Relaxed structures from a DFT study of Pd on Zr's site in HfZrO4 (P21)

They can include metastable forms and reference structures, such as a clean host or a free molecule. Learned potentials proposed many of the starting structures, and made any amorphous part.

A periodic cell (Hf16O64PdZr15, charge -2), relaxed in r2SCAN with forces of up to 0.13 eV/Å left:
96
Lattice="-0.0046 0 10.5321 10.0993 0 5.2652 -0.0023 10.1551 5.266" pbc="T T T"
Pd 1.395 2.364 2.34
O 2.928 3.199 3.337
O 5.272 1.277 3.898
O 0.27 1.37 3.896
O 0.195 6.43 3.857
O 0.028 3.988 4.208
O 2.898 0.687 4.58
O 7.928 0.734 4.591
O 2.881 5.742 4.556
Hf 3.859 2.54 5.08
Hf 6.229 0.019 5.446
Hf 1.166 0.071 5.426
Hf 1.156 5.138 5.445
O 2.071 8.073 5.766
O 7.168 3.226 5.929
O 2.175 3.268 5.958
O 4.842 1.268 6.493
O 10.019 1.351 6.49
O 4.859 6.336 6.453
O 4.837 3.817 6.678
O 2.149 0.707 7.215
O 7.232 0.719 7.191
O 2.132 5.76 7.229
O 7.201 5.77 7.189
O 2.013 9.985 7.296
Zr 1.181 2.592 7.74
Zr 6.219 2.559 7.729
Zr 6.241 7.597 7.73
Zr 1.239 7.756 7.67
Zr 3.871 0.014 8.077
Zr 8.996 0.117 8.069
Zr 3.84 5.1 8.088
Zr 8.971 5.068 8.06
Zr 3.851 10.073 8.098
O 2.914 3.21 8.625
O 7.925 3.239 8.59
O 3.015 8.094 8.603
O 7.933 8.366 8.586
O 0.171 1.324 9.136
O 5.241 6.341 9.134
O 0.203 6.427 9.137
O 5.235 1.27 9.162
O 5.249 3.811 9.345
O 0.238 3.855 9.288
O 5.236 8.896 9.339
O 0.205 8.963 9.307
O 7.929 0.736 9.837
O 7.87 5.875 9.816
O 2.844 0.723 9.914
O 2.877 5.731 9.894
Hf 8.91 7.647 10.342
Hf 3.87 2.557 10.397
Hf 8.951 2.594 10.355
Hf 3.873 7.576 10.398
Hf 6.221 0.006 10.706
Hf 1.121 5.104 10.745
Hf 6.242 5.084 10.698
O 7.255 3.288 11.24
O 7.199 8.334 11.204
O 2.19 8.382 11.195
O 2.199 3.318 11.257
O 9.896 1.327 11.75
O 4.869 6.33 11.736
O 9.883 6.399 11.746
O 4.794 1.248 11.777
O 4.883 3.794 11.934
O 9.797 8.929 11.857
O 9.916 3.85 11.983
O 4.869 8.893 11.955
O 7.187 0.729 12.455
O 2.142 5.849 12.461
O 7.221 5.794 12.458
Zr 6.227 2.559 13.028
Zr 6.255 7.629 13.008
Zr 1.163 7.692 12.979
Zr 8.914 0.063 13.334
Zr 3.806 5.038 13.311
Zr 8.957 5.151 13.335
O 2.917 8.331 13.835
O 7.935 3.289 13.896
O 7.956 8.368 13.856
O 5.215 6.339 14.373
O 5.223 3.818 14.597
O 0.182 8.949 14.553
O 5.253 8.891 14.599
O 7.89 5.869 15.097
Hf 8.949 2.605 15.637
Hf 3.878 7.567 15.591
Hf 8.939 7.676 15.601
Hf 6.227 5.068 15.967
Hf 1.147 10.122 15.974
O 7.244 8.371 16.493
O 9.672 3.99 16.991
O 9.916 6.462 17.011
O 4.849 8.855 17.183
O 9.905 8.966 17.169

A periodic cell (Hf16O64PdZr15, charge -2, atomic moments summing to 1.9 μB), relaxed in r2SCAN with forces of up to 0.10 eV/Å left:
96
Lattice="-0.0046 0 10.5321 10.0993 0 5.2652 -0.0023 10.1551 5.266" pbc="T T T"
O 2.137 0.367 1.945
Pd 1.325 2.342 2.353
O 2.974 3.268 3.372
O 0.173 1.279 3.938
O 5.259 1.279 3.887
O 0.194 6.397 3.852
O 0.047 3.929 4.182
O 2.884 0.711 4.587
O 7.896 0.733 4.565
O 2.854 5.807 4.571
Hf 3.863 2.553 5.073
Hf 1.155 0.053 5.422
Hf 1.157 5.085 5.427
Hf 6.226 0.013 5.452
O 7.205 3.241 5.948
O 2.153 8.256 5.901
O 2.18 3.268 5.96
O 9.852 1.23 6.446
O 4.841 1.272 6.485
O 4.855 6.349 6.457
O 4.853 3.821 6.662
O 2.14 0.702 7.2
O 7.195 0.695 7.203
O 2.139 5.772 7.208
O 7.206 5.768 7.196
Zr 6.222 2.549 7.726
Zr 1.184 2.569 7.747
Zr 1.192 7.648 7.716
Zr 6.246 7.605 7.733
Zr 3.861 0.024 8.07
Zr 8.952 0.057 8.073
Zr 3.852 5.094 8.067
Zr 8.966 5.051 8.056
Zr 3.889 10.139 8.094
O 2.928 3.227 8.58
O 7.917 3.23 8.599
O 2.932 8.254 8.593
O 7.941 8.344 8.594
O 0.18 1.298 9.146
O 5.234 1.271 9.146
O 5.227 6.349 9.117
O 0.177 6.373 9.126
O 0.231 3.829 9.305
O 5.25 3.822 9.333
O 0.207 8.904 9.316
O 5.248 8.886 9.343
O 7.887 0.724 9.838
O 2.848 5.812 9.834
O 7.876 5.863 9.82
O 2.835 0.76 9.852
Hf 3.88 2.564 10.374
Hf 8.943 2.555 10.355
Hf 3.862 7.604 10.37
Hf 8.919 7.625 10.351
Hf 6.212 0.004 10.706
Hf 1.155 5.079 10.738
Hf 6.233 5.088 10.698
O 7.26 3.29 11.242
O 2.264 3.38 11.184
O 2.188 8.375 11.21
O 7.234 8.351 11.222
O 4.872 6.354 11.711
O 9.89 6.352 11.725
O 4.827 1.276 11.754
O 9.885 1.304 11.771
O 4.902 3.817 11.936
O 4.859 8.891 11.948
O 9.886 8.873 11.921
O 9.925 3.82 11.979
O 7.187 0.711 12.455
O 7.213 5.79 12.46
O 2.159 5.851 12.452
Zr 6.237 2.565 13.016
Zr 6.231 7.624 13.002
Zr 1.165 7.671 12.98
Zr 8.908 0.046 13.341
Zr 3.816 5.04 13.327
Zr 8.932 5.099 13.331
O 7.956 3.253 13.884
O 2.889 8.345 13.866
O 7.944 8.33 13.866
O 5.216 6.346 14.382
O 5.283 3.818 14.598
O 0.177 8.92 14.579
O 5.239 8.893 14.599
O 7.898 5.827 15.104
Hf 3.869 7.6 15.611
Hf 8.928 7.639 15.614
Hf 8.951 2.579 15.655
Hf 6.225 5.074 15.97
Hf 1.151 10.147 15.972
O 7.239 8.35 16.489
O 9.91 6.417 17.008
O 9.78 3.908 17.07
O 4.863 8.876 17.2
O 9.898 8.937 17.178

A periodic cell (Hf16O64PdZr15), relaxed in r2SCAN with forces of up to 0.11 eV/Å left:
96
Lattice="-0.0046 0 10.5321 10.0993 0 5.2652 -0.0023 10.1551 5.266" pbc="T T T"
O 2.173 0.568 1.952
Pd 1.25 2.319 2.217
O 2.796 3.191 3.276
O 0.22 1.38 3.763
O 5.268 1.256 3.863
O 0.178 6.401 3.865
O 2.886 0.703 4.567
O 7.933 0.752 4.585
O 2.831 5.819 4.563
Hf 3.815 2.517 5.068
Hf 1.196 0.02 5.416
Hf 6.232 0.006 5.441
Hf 1.15 5.094 5.452
O 2.19 3.291 5.972
O 7.259 3.31 5.968
O 2.211 8.362 5.961
O 9.968 1.291 6.437
O 4.849 1.277 6.454
O 4.848 6.349 6.458
O 4.853 3.816 6.666
O 2.171 0.715 7.183
O 7.228 0.737 7.173
O 2.146 5.807 7.215
O 7.193 5.769 7.19
Zr 1.189 2.553 7.749
Zr 6.219 2.569 7.724
Zr 1.179 7.647 7.735
Zr 6.259 7.588 7.745
Zr 3.878 0.005 8.053
Zr 8.927 0.037 8.062
Zr 3.85 5.089 8.063
Zr 8.937 5.064 8.109
Zr 3.932 10.123 8.087
O 7.897 3.248 8.62
O 2.885 3.252 8.638
O 2.907 8.289 8.611
O 7.937 8.37 8.61
O 0.18 1.287 9.108
O 5.252 1.27 9.132
O 5.202 6.347 9.125
O 0.187 6.376 9.146
O 5.246 3.814 9.326
O 0.197 8.935 9.323
O 0.159 3.832 9.387
O 5.25 8.874 9.353
O 10.094 3.963 9.526
O 2.868 0.737 9.828
O 7.941 0.717 9.828
O 7.848 5.897 9.819
O 2.844 5.78 9.867
Hf 3.918 2.527 10.354
Hf 8.918 2.567 10.373
Hf 3.867 7.601 10.376
Hf 8.919 7.641 10.359
Hf 1.151 5.078 10.738
Hf 6.214 5.094 10.696
O 2.175 3.201 11.205
O 7.245 3.308 11.243
O 2.196 8.372 11.224
O 7.248 8.371 11.245
O 4.859 1.257 11.735
O 9.929 1.282 11.691
O 4.848 6.344 11.735
O 9.883 6.371 11.742
O 4.849 3.805 11.917
O 4.874 8.886 11.945
O 9.914 8.918 11.912
O 9.924 3.812 12.041
O 7.225 0.743 12.441
O 2.148 5.817 12.448
O 7.2 5.785 12.455
Zr 6.218 2.561 12.994
Zr 1.172 7.638 12.996
Zr 6.236 7.612 13.009
Zr 8.921 0.024 13.309
Zr 3.803 5.051 13.318
Zr 8.911 5.109 13.348
O 7.902 3.269 13.901
O 2.881 8.339 13.877
O 7.948 8.334 13.874
O 5.205 6.33 14.383
O 5.162 3.792 14.591
O 0.195 8.91 14.579
O 5.249 8.882 14.604
O 7.876 5.846 15.101
Hf 8.906 2.562 15.626
Hf 3.881 7.601 15.616
Hf 8.93 7.636 15.626
Hf 1.198 10.128 15.913
Hf 6.198 5.08 15.964
Hf 6.243 10.144 15.968
O 7.262 8.365 16.507
O 9.875 6.344 17.003
O 4.895 8.873 17.21
O 9.918 8.899 17.189
O 9.989 3.804 17.303

A periodic cell (Hf16O64PdZr15, charge +2), relaxed in r2SCAN with forces of up to 0.53 eV/Å left:
96
Lattice="-0.0046 0 10.5321 10.0993 0 5.2652 -0.0023 10.1551 5.266" pbc="T T T"
O 2.159 0.561 1.867
Pd 1.34 2.277 2.349
O 0.405 3.914 2.833
O 2.909 3.099 3.302
O 0.272 1.32 3.806
O 5.272 1.254 3.87
O 0.153 6.365 3.886
O 0.1 3.859 4.277
O 7.892 0.643 4.497
O 2.81 5.841 4.516
O 2.893 0.691 4.564
Hf 3.841 2.505 5.096
Hf 1.217 5.174 5.529
O 2.171 8.365 5.923
O 2.236 3.354 5.998
O 7.38 3.389 6.005
O 9.971 1.456 6.447
O 4.826 6.356 6.429
O 4.871 1.273 6.471
O 4.909 3.805 6.668
O 2.187 0.765 7.14
O 7.273 0.785 7.109
O 7.15 5.83 7.147
O 2.175 5.864 7.2
Zr 1.192 2.52 7.722
Zr 6.247 2.558 7.727
Zr 6.208 7.641 7.708
Zr 1.175 7.698 7.723
Zr 3.876 0.007 8.039
Zr 8.939 0.05 8.042
Zr 3.889 5.099 8.032
Zr 8.756 5.18 8.143
Zr 3.907 10.15 8.077
O 7.946 3.287 8.624
O 2.901 8.329 8.6
O 7.946 8.275 8.575
O 2.788 3.347 8.69
O 0.131 1.248 9.039
O 5.229 1.283 9.122
O 5.227 6.349 9.105
O 0.209 6.358 9.122
O 5.218 3.811 9.312
O 0.185 8.913 9.307
O 5.254 8.882 9.309
O 0.049 3.815 9.544
O 7.902 0.747 9.779
O 2.82 0.789 9.773
O 2.877 5.844 9.806
O 7.85 5.869 9.841
Hf 3.863 2.542 10.344
Hf 8.832 2.475 10.405
Hf 3.885 7.629 10.359
Hf 8.928 7.659 10.364
Hf 1.158 0.013 10.609
Hf 1.259 5.112 10.636
Hf 6.177 5.088 10.702
Hf 1.21 10.126 10.671
Hf 6.198 10.128 10.707
O 7.205 3.284 11.217
O 2.209 8.355 11.223
O 7.241 8.36 11.235
O 2.12 3.249 11.28
O 9.907 1.212 11.665
O 4.822 1.27 11.721
O 4.847 6.35 11.722
O 9.883 6.398 11.762
O 4.818 3.813 11.897
O 4.877 8.886 11.926
O 9.897 8.981 11.883
O 9.925 3.802 11.984
O 7.21 0.744 12.397
O 2.194 5.827 12.386
O 7.199 5.767 12.443
Zr 6.16 2.543 12.969
Zr 1.193 7.572 13.007
Zr 6.251 7.603 13.005
Zr 3.821 5.061 13.305
Zr 8.897 5.093 13.354
O 7.866 3.244 13.839
O 2.861 8.362 13.859
O 7.954 8.357 13.863
O 5.189 6.334 14.367
O 5.176 3.794 14.597
O 0.181 8.894 14.559
O 5.234 8.887 14.577
O 7.838 5.878 15.048
Hf 8.771 2.407 15.489
Hf 3.857 7.629 15.596
Hf 8.92 7.592 15.608
Hf 6.186 5.094 15.93
Hf 6.204 10.15 15.947
O 7.271 8.401 16.493
O 9.857 6.141 16.974
O 9.932 8.784 17.171
O 4.859 8.896 17.167
Zr 8.896 10.085 18.493

A periodic cell (Hf16O64PdZr15, charge +4), relaxed in r2SCAN with forces of up to 0.52 eV/Å left:
96
Lattice="-0.0046 0 10.5321 10.0993 0 5.2652 -0.0023 10.1551 5.266" pbc="T T T"
O 2.086 0.581 1.934
Pd 1.035 2.281 2.036
Zr 3.878 0.009 2.826
O 1.968 3.393 3.342
O 0.064 1.478 3.626
O 5.224 1.275 3.916
O 0.184 6.234 3.897
O 0.872 3.865 3.99
O 7.903 0.746 4.53
O 2.787 0.92 4.503
O 2.866 5.864 4.538
Hf 3.924 2.473 5.291
Hf 1.277 5.217 5.608
O 7.263 3.296 5.971
O 2.217 8.329 5.994
O 2.31 3.418 6.056
O 9.91 1.204 6.271
O 4.924 1.263 6.527
O 4.864 6.33 6.47
O 4.94 3.791 6.743
O 2.263 0.791 7.133
O 7.257 0.75 7.179
O 7.199 5.801 7.16
O 2.212 5.889 7.265
Zr 1.172 2.539 7.698
Zr 6.221 7.631 7.746
Zr 6.312 2.554 7.785
Zr 1.17 7.701 7.79
Zr 8.854 5.129 8.013
Zr 3.899 5.069 8.101
O 7.937 8.307 8.627
O 2.861 3.265 8.663
O 8.067 3.318 8.676
O 2.868 8.403 8.699
O 0.166 1.225 9.003
O 5.255 1.278 9.16
O 0.199 6.38 9.164
O 5.231 6.351 9.152
O 0.15 3.809 9.283
O 5.247 8.899 9.334
O 0.19 8.974 9.349
O 5.265 3.803 9.354
O 2.876 0.711 9.821
O 7.888 0.726 9.825
O 7.881 5.814 9.825
O 2.855 5.81 9.872
Hf 3.907 2.505 10.338
Hf 8.804 2.432 10.411
Hf 3.902 7.618 10.379
Hf 8.903 7.586 10.384
Hf 1.146 5.074 10.672
Hf 6.223 5.083 10.711
Hf 1.257 10.11 10.723
Hf 6.255 10.144 10.704
O 2.09 3.137 11.149
O 7.16 3.254 11.236
O 2.242 8.375 11.295
O 7.273 8.38 11.257
O 9.982 1.234 11.619
O 4.815 1.255 11.774
O 9.903 3.818 11.806
O 4.858 6.36 11.77
O 9.907 6.387 11.801
O 4.894 8.886 11.939
O 9.919 8.894 11.92
O 4.728 3.79 11.974
O 7.229 0.776 12.433
O 2.171 5.75 12.423
O 7.203 5.791 12.442
Zr 6.157 2.537 13.008
Zr 1.187 7.572 13.03
Zr 6.265 7.641 13.017
Zr 8.909 5.123 13.329
Zr 3.916 5.217 13.311
Zr 3.899 10.141 13.347
Zr 8.915 10.141 13.291
O 7.839 3.314 13.869
O 2.886 8.331 13.9
O 7.973 8.321 13.889
O 5.276 6.354 14.412
O 4.953 3.798 14.613
O 0.194 8.798 14.586
O 5.266 8.885 14.608
O 7.891 5.835 15.097
Hf 8.852 2.54 15.514
Hf 8.931 7.634 15.648
Hf 3.907 7.625 15.652
Hf 1.217 10.048 15.865
Hf 6.201 5.065 15.959
Hf 6.203 10.143 15.998
O 7.275 8.402 16.539
O 9.899 6.317 17.003
O 9.918 3.773 17.229
O 4.861 8.883 17.217
O 9.961 8.851 17.217
Zr 8.892 10.102 18.548

A periodic cell (Hf16O64PdZr15, charge -4), relaxed in r2SCAN with forces of up to 0.19 eV/Å left:
96
Lattice="-0.0046 0 10.5321 10.0993 0 5.2652 -0.0023 10.1551 5.266" pbc="T T T"
O 1.919 0.007 2.125
O 2.927 3.384 3.478
O 0.194 6.421 3.842
O 5.225 1.29 3.872
O 0.137 1.263 3.993
O 0.036 3.962 4.204
O 7.845 0.766 4.526
O 2.884 0.717 4.594
O 2.865 5.823 4.566
Hf 3.862 2.573 5.056
Hf 6.216 0.025 5.447
Hf 1.132 0.087 5.4
Hf 1.185 5.091 5.426
O 2.123 8.179 5.846
O 7.221 3.244 5.97
O 2.191 3.273 6.005
O 9.702 1.168 6.433
O 4.86 6.34 6.449
O 4.833 1.274 6.48
O 4.858 3.817 6.686
O 2.122 0.7 7.21
O 7.157 0.676 7.212
O 2.15 5.76 7.216
O 7.214 5.769 7.204
Zr 6.219 2.536 7.744
Zr 6.233 7.607 7.729
Zr 1.217 7.699 7.694
Zr 1.183 2.583 7.766
Zr 3.855 0.021 8.055
Zr 8.985 0.089 8.066
Zr 8.989 5.041 8.054
Zr 3.848 5.081 8.098
Zr 3.832 10.137 8.066
O 2.926 3.184 8.63
O 7.918 3.239 8.599
O 2.987 8.202 8.577
O 7.936 8.344 8.584
O 5.213 1.268 9.135
O 5.236 6.344 9.108
O 0.174 6.403 9.115
O 0.183 1.329 9.178
O 0.283 3.856 9.326
O 0.2 8.9 9.308
O 5.242 8.908 9.322
O 5.245 3.812 9.371
O 7.849 0.757 9.814
O 2.83 5.88 9.802
O 7.877 5.858 9.825
O 2.876 0.63 9.858
Hf 8.975 2.555 10.341
Hf 8.92 7.623 10.344
Hf 3.84 2.484 10.435
Hf 3.861 7.612 10.364
Hf 6.248 5.055 10.709
Hf 1.132 0.016 10.77
Hf 1.15 5.162 10.751
O 2.493 3.741 11.246
O 2.177 8.406 11.185
O 7.216 8.351 11.199
O 7.304 3.29 11.259
O 4.917 1.234 11.734
O 4.887 6.336 11.678
O 9.909 6.346 11.715
O 9.879 1.334 11.811
O 9.836 8.833 11.896
O 4.849 8.882 11.932
O 4.984 3.787 12.007
O 9.946 3.834 11.995
O 7.216 0.685 12.441
Pd 2.02 2.048 12.362
O 7.242 5.805 12.463
O 2.157 5.977 12.46
Zr 6.287 2.54 13.045
Zr 6.229 7.619 12.988
Zr 1.153 7.729 12.979
Zr 3.77 5.012 13.287
Zr 8.955 5.11 13.328
Zr 8.916 0.07 13.362
O 2.903 8.339 13.839
O 8 3.266 13.9
O 7.928 8.338 13.864
O 5.214 6.338 14.356
O 5.325 3.806 14.621
O 5.253 8.884 14.573
O 0.163 8.954 14.573
O 7.905 5.83 15.109
Hf 3.869 7.593 15.585
Hf 8.921 7.656 15.598
Hf 8.991 2.598 15.7
Hf 6.221 10.144 15.95
Hf 6.231 5.07 15.975
O 7.223 8.331 16.48
O 9.892 6.462 17.016
O 9.813 3.94 17.055
O 4.834 8.863 17.179
O 9.875 8.975 17.153

A periodic cell (Hf16O64PdZr15, charge -3, atomic moments summing to 1 μB), relaxed in r2SCAN with forces of up to 0.12 eV/Å left:
96
Lattice="-0.0046 0 10.5321 10.0993 0 5.2652 -0.0023 10.1551 5.266" pbc="T T T"
Pd 1.527 2.291 2.266
O 3.03 3.266 3.368
O 5.255 1.288 3.898
O 0.205 6.421 3.853
O 0.175 1.29 3.968
O 0.045 3.963 4.194
O 2.884 0.698 4.586
O 7.897 0.737 4.567
O 2.889 5.757 4.562
Hf 3.881 2.565 5.07
Hf 6.218 0.023 5.446
Hf 1.138 0.075 5.42
Hf 1.166 5.118 5.434
O 2.078 8.086 5.775
O 7.196 3.228 5.948
O 2.178 3.26 5.949
O 4.838 1.271 6.494
O 9.894 1.258 6.453
O 4.864 6.342 6.458
O 4.858 3.822 6.669
O 2.133 0.697 7.217
O 7.205 0.699 7.197
O 2.143 5.753 7.219
O 7.216 5.777 7.2
O 1.954 9.976 7.332
Zr 6.223 2.547 7.732
Zr 1.189 2.588 7.743
Zr 6.234 7.611 7.729
Zr 1.233 7.741 7.673
Zr 3.858 0.024 8.078
Zr 8.986 0.093 8.073
Zr 3.849 5.099 8.084
Zr 8.988 5.05 8.055
Zr 3.818 10.102 8.095
O 2.945 3.196 8.575
O 7.926 3.233 8.591
O 3.016 8.118 8.594
O 7.934 8.353 8.586
O 0.179 1.324 9.148
O 5.256 6.347 9.13
O 0.199 6.414 9.127
O 5.221 1.27 9.154
O 5.255 3.817 9.345
O 0.254 3.854 9.286
O 0.198 8.925 9.313
O 5.231 8.911 9.329
O 7.872 0.738 9.831
O 7.889 5.855 9.824
O 2.831 0.724 9.925
O 2.877 5.79 9.852
Hf 8.961 2.571 10.346
Hf 8.91 7.63 10.344
Hf 3.866 2.563 10.403
Hf 3.872 7.59 10.387
Hf 6.202 0.009 10.707
Hf 1.149 5.118 10.735
Hf 6.252 5.078 10.701
O 7.269 3.281 11.245
O 2.294 3.47 11.152
O 7.195 8.332 11.195
O 2.182 8.381 11.19
O 4.885 6.339 11.718
O 9.894 6.371 11.735
O 4.799 1.252 11.776
O 9.877 1.327 11.788
O 4.92 3.802 11.943
O 9.792 8.876 11.87
O 9.931 3.841 11.975
O 4.855 8.898 11.951
O 7.178 0.709 12.457
O 7.229 5.794 12.464
O 2.164 5.886 12.453
Zr 6.244 2.559 13.035
Zr 6.244 7.631 12.997
Zr 1.165 7.696 12.974
Zr 8.908 0.069 13.346
Zr 3.82 5.037 13.316
Zr 8.964 5.13 13.329
O 2.911 8.34 13.84
O 7.968 3.265 13.887
O 7.942 8.347 13.861
O 5.226 6.352 14.378
O 5.312 3.83 14.603
O 0.17 8.947 14.56
O 5.245 8.896 14.592
O 7.909 5.846 15.102
Hf 3.875 7.575 15.592
Hf 8.932 7.66 15.603
Hf 8.971 2.595 15.655
Hf 6.244 5.074 15.979
Hf 1.12 10.127 15.998
O 7.229 8.357 16.486
O 9.723 3.97 17.005
O 9.913 6.457 17.017
O 4.827 8.862 17.18
O 9.892 8.965 17.168

A periodic cell (Hf16O64PdZr15, charge -1, atomic moments summing to 0.9 μB), relaxed in r2SCAN with forces of up to 0.13 eV/Å left:
96
Lattice="-0.0046 0 10.5321 10.0993 0 5.2652 -0.0023 10.1551 5.266" pbc="T T T"
O 2.164 0.335 1.934
Pd 1.337 2.312 2.34
O 2.877 3.18 3.325
O 5.283 1.27 3.888
O 0.261 1.353 3.862
O 0.19 6.403 3.859
O 0.046 3.946 4.186
O 2.902 0.692 4.581
O 7.94 0.728 4.598
O 2.852 5.792 4.562
Hf 3.848 2.525 5.086
Hf 1.186 0.042 5.428
Hf 6.24 0.007 5.449
Hf 1.152 5.103 5.433
O 7.184 3.239 5.928
O 2.159 8.26 5.896
O 2.183 3.277 5.965
O 4.849 1.266 6.481
O 9.982 1.326 6.491
O 4.853 6.34 6.455
O 4.839 3.813 6.67
O 2.162 0.709 7.197
O 7.229 0.711 7.193
O 2.134 5.779 7.216
O 7.199 5.759 7.183
Zr 1.18 2.571 7.739
Zr 6.221 2.559 7.723
Zr 6.255 7.588 7.732
Zr 1.192 7.664 7.711
Zr 3.878 0.008 8.066
Zr 8.965 0.068 8.068
Zr 3.843 5.089 8.075
Zr 8.957 5.062 8.063
Zr 3.926 10.115 8.099
O 2.899 3.23 8.633
O 7.918 3.234 8.599
O 2.939 8.229 8.596
O 7.943 8.354 8.593
O 0.183 1.3 9.137
O 5.25 1.27 9.15
O 5.217 6.342 9.123
O 0.185 6.386 9.137
O 0.216 3.833 9.298
O 5.245 3.811 9.333
O 0.213 8.935 9.313
O 5.259 8.873 9.347
O 2.862 0.736 9.845
O 7.946 0.725 9.837
O 7.864 5.874 9.814
O 2.85 5.765 9.868
Hf 8.919 7.636 10.346
Hf 3.887 2.542 10.375
Hf 8.94 2.58 10.361
Hf 3.868 7.593 10.375
Hf 6.239 0.001 10.703
Hf 1.123 5.077 10.741
Hf 6.226 5.089 10.691
O 7.248 3.293 11.235
O 7.236 8.346 11.226
O 2.197 8.37 11.213
O 2.176 3.247 11.257
O 9.911 1.305 11.732
O 4.853 6.339 11.73
O 9.885 6.375 11.734
O 4.841 1.261 11.752
O 4.864 3.804 11.924
O 4.874 8.885 11.945
O 9.886 8.919 11.898
O 9.913 3.829 11.978
O 7.207 0.727 12.453
O 2.137 5.808 12.456
O 7.205 5.782 12.453
Zr 6.225 2.562 13.005
Zr 6.244 7.619 13.005
Zr 1.17 7.661 12.984
Zr 8.919 0.042 13.33
Zr 3.81 5.047 13.315
Zr 8.926 5.117 13.334
O 7.926 3.275 13.891
O 2.902 8.325 13.86
O 7.957 8.345 13.861
O 5.211 6.334 14.375
O 5.194 3.805 14.589
O 0.193 8.917 14.566
O 5.256 8.886 14.601
O 7.886 5.846 15.098
Hf 8.938 2.594 15.635
Hf 3.881 7.592 15.609
Hf 8.935 7.654 15.613
Hf 1.176 10.142 15.939
Hf 6.211 5.067 15.96
O 7.256 8.362 16.495
O 9.91 6.422 17.005
O 9.742 3.926 17.055
O 4.883 8.868 17.197
O 9.915 8.938 17.179

A periodic cell (Hf16O64PdZr15, charge +1, atomic moments summing to 0.9 μB), relaxed in r2SCAN with forces of up to 0.19 eV/Å left:
96
Lattice="-0.0046 0 10.5321 10.0993 0 5.2652 -0.0023 10.1551 5.266" pbc="T T T"
O 2.159 0.584 1.948
Pd 1.221 2.324 2.212
O 2.663 3.194 3.274
O 0.217 1.383 3.763
O 5.258 1.265 3.864
O 0.182 6.401 3.871
O 0.002 3.963 4.262
O 2.831 5.795 4.542
O 2.891 0.725 4.556
O 7.935 0.747 4.576
Hf 3.871 2.485 5.146
Hf 1.208 0.013 5.417
Hf 1.135 5.117 5.46
O 2.206 3.302 5.922
O 7.257 3.306 5.967
O 2.214 8.361 5.964
O 9.98 1.297 6.426
O 4.871 1.262 6.468
O 4.847 6.337 6.456
O 4.86 3.8 6.681
O 2.186 0.731 7.171
O 7.244 0.743 7.169
O 2.149 5.809 7.21
O 7.19 5.767 7.189
Zr 1.179 2.546 7.746
Zr 6.235 2.565 7.743
Zr 1.178 7.648 7.739
Zr 6.262 7.584 7.743
Zr 8.93 0.033 8.067
Zr 3.85 5.093 8.068
Zr 8.935 5.071 8.119
Zr 3.933 10.11 8.085
O 2.874 3.256 8.625
O 7.902 3.26 8.626
O 2.904 8.297 8.613
O 7.939 8.368 8.609
O 0.178 1.282 9.094
O 5.25 1.264 9.13
O 5.206 6.348 9.13
O 0.188 6.373 9.148
O 5.24 3.812 9.338
O 0.203 8.937 9.322
O 5.254 8.882 9.346
O 0.146 3.826 9.393
O 2.864 0.729 9.821
O 7.939 0.726 9.825
O 7.848 5.898 9.82
O 2.844 5.786 9.865
Hf 3.914 2.514 10.337
Hf 8.919 2.573 10.376
Hf 3.869 7.607 10.368
Hf 8.924 7.645 10.358
Hf 1.155 5.075 10.732
Hf 6.221 5.093 10.695
Hf 6.243 10.15 10.708
O 2.167 3.189 11.199
O 7.231 3.31 11.244
O 2.208 8.376 11.231
O 7.255 8.373 11.246
O 4.849 1.254 11.737
O 9.935 1.277 11.681
O 4.85 6.349 11.739
O 9.873 6.379 11.752
O 4.803 3.792 11.943
O 4.883 8.882 11.944
O 9.916 8.924 11.908
O 9.928 3.81 12.041
O 7.221 0.748 12.441
O 2.157 5.809 12.445
O 7.193 5.786 12.459
Zr 6.216 2.558 12.991
Zr 1.176 7.633 12.993
Zr 6.253 7.625 13.012
Zr 8.921 0.014 13.293
Zr 3.859 5.146 13.299
Zr 3.874 10.145 13.322
Zr 8.909 5.111 13.352
O 7.885 3.278 13.902
O 2.887 8.324 13.88
O 7.957 8.341 13.878
O 5.223 6.346 14.393
O 5.099 3.793 14.588
O 0.198 8.907 14.569
O 5.252 8.88 14.608
O 7.871 5.848 15.1
Hf 8.89 2.552 15.607
Hf 3.887 7.605 15.626
Hf 8.936 7.631 15.63
Hf 1.197 10.115 15.901
Hf 6.203 5.072 15.97
Hf 6.247 10.142 15.969
O 7.269 8.37 16.511
O 9.877 6.329 17.006
O 4.895 8.864 17.207
O 9.925 8.89 17.186
O 9.999 3.796 17.321
